Calculated properties

DFT (r2SCAN) run on NiPS (P2_1) finished: E_form = -0.42 eV/atom
DFT (PBEsol) run on Cs7Ni2F11 (I4/mmm) finished: E_form = -2.39 eV/atom
hybrid DFT (HSE06) run on RbCoF4 (P4/mbm) finished: E_form = -2.54 eV/atom
HSEsol run on LiAlPoTe (I2_12_12_1) finished: E_form = -0.71 eV/atom
DFT (r2SCAN) run on YFe4Al8 (I4/mmm) finished: E_form = -0.38 eV/atom
r²SCAN+D4 run on Sb2OS2 (P2_1/c) finished: E_form = -0.58 eV/atom
DFT (r2SCAN) run on Sr2SiO4 (P21/m), no spin finished: E_form = -3.23 eV/atom; vs lab value: Sr2SiO4 (phase not stated): formation enthalpy = -3.413 eV/atom
hybrid DFT (HSE06) run on half-Heusler TiNiSn finished: E_form = -0.58 eV/atom
DFT (r2SCAN) run on BaCuAs (P6_3/mmc) finished: E_form = -0.91 eV/atom
DFT (r2SCAN) run on ReF4 (C2/m) finished: E_form = -2.16 eV/atom
DFT (r2SCAN) run on Sr2Sb2O2S3 (C2/c) finished: E_form = -1.72 eV/atom
DFT (r2SCAN) run on LiScCl3 (P-1) finished: E_form = -2.10 eV/atom